Simulation summary

Formula, Case, Theory, Remark, "Initial-state chemical shift of the carbon 1s binding energy for one atom 1.2 Å from the centre of the defect, referenced to the perfect lattice [eV]", "Initial-state chemical shift of the carbon 1s binding energy for one atom 2.0 Å from the centre of the defect, referenced to the perfect lattice [eV]", "ΔE_B(C 1s) relative to the perfect crystal (initial state, mean of 2 atoms 2.6 Å from the defect centre) [eV]", "ΔE_B(Si 2p) relative to the perfect crystal (initial state, mean of 2 atoms 2.7 Å from the defect centre) [eV]", "ΔE_B(C 1s) relative to the perfect crystal (initial state, mean of 2 atoms 3.0 Å from the defect centre) [eV]", "Initial-state chemical shift of the carbon 1s binding energy for one atom 3.4 Å from the centre of the defect, referenced to the perfect lattice [eV]"
4H-silicon carbide, "(Ti_Si–Be_Si) defect complex, 4H, -2 charge state, two Si sites coordinated by 4 C (1.89–1.90 Å) and by 4 C (1.88–1.89 Å) respectively", r2SCAN meta-GGA, such values missed their lab check, -1.87, -1.40, -1.19, -0.93, -1.67, -0.97